Calculated properties

## cubic CdO in F-43m, no. 216, In(Cd), substitution level 1/16
r2SCAN meta-GGA results
lattice parameter a: 5.093 Å
mean distance between the dopant and its 4 nearest neighbours: 2.086 Å
change in cell volume per atom: -0.051 %

## trigonal CdCu2O4Sn in P312, no. 149
DFT (PBEsol) results
lattice parameter a: 5.750 Å
c: 11.59 Å